{"compound": "TiSOCl₆", "space_group": "P1̄, no. 2", "system": "at 2 GPa", "method": "HSEsol", "calculated bandgap [eV]": 3.43}